## α-cristobalite SiO2(101) with 4.9 single silanols per nm², C atom (bonded to H, 2 C and Al; one of 3 alike) of intact adsorbed Al(iPr)3, coverage 0.61 per nm²
HSE06 ΔSCF on r2SCAN+rVV10 geometries results
remark: its lab check passed, but had no case like this
core-level C 1s binding energy (from the vacuum level of the adsorbate-free surface, calibrated to one measured line): 288.51 eV